DFT results

F5N2Sb (space group Immm, orthorhombic), (011) surface, top layer N, then N and, on the other side, top layer F, then F and SbF by r2SCAN+rVV10 -> surface energy γ̄ (mean of top and bottom surfaces) 0.085 J/m², isotropic part of the mean tensile surface stress 0.0 N/m
Mg2HfO4 (space group C2/m), Cl on O's site, site 4i at 0.45 0 0.21 by r2SCAN with HSE06 band edges (remark: further charges may be stable) -> emission bandwidth at 300 K for hole capture by a center of charge 0 0.76 eV
rhombohedral I3Sb, antimony vacancy by r2SCAN+rVV10 with HSE06 band edges (remark: further charges may be stable) -> unpaired electron number in the q = +1 state 0.00, unpaired electron number in the q = -2 state 1, unpaired electron number in the q = -3 state 0.00
4H-SiC (space group P63mc), Ga on Si's site next to Ge on Si's site by DFT-HSE06 (remark: shallow levels aren't counted) -> most positive stable charge state 0 e, lowest stable q -1 e
Hf0.925Si0.075O2 (space group P21/c), random alloy by DFT-HSE06 -> theoretical energy gap including spin-orbit interaction 5.68 eV
Pd5Se2Sn (space group I4/mmm, tetragonal) by r2SCAN+rVV10 -> volume 18 Å^3/atom
La2O6RhSr (space group P2_1/c, monoclinic), (001) surface, top layer O, then O and SrRh, from the bulk band edges by DFT-HSE06 -> ionization potential 3.9 eV
HLi, lithium diffusion via vacancies, rock-salt, charge state -1 by DFT-r2SCAN -> Em (shortest jump, 2.83 Å) 0.53 eV